Computed values

GW (G₀W₀@r2SCAN) gives n = 2 Ruddlesden–Popper Sr3Ti2O7 a computed min. direct gap of 4.041 eV. PET-OMAD-S (machine-learned potential) predicts that C1 Lu4 S3 (I4/mmm) has a ΔHf of -1.52 eV atom⁻¹. Experiment gives Zr3N4 (cubic Th3P4 type, I-43d) a band gap of 1.6 eV (direct; spectroscopy combined with theory, soft X-ray spectroscopy). DFT-HSE06 predicts that Zr3N4 (trizirconium tetranitride) (R-3m) has a computed band gap of 1.93 eV. DFT-r2SCAN gives In2 La1 O6 Sc1 (R-3) (keeping the LaAlIn2O6 lattice) (remark: without LO-TO splitting) a top zone-centre optical mode of 667 cm-1.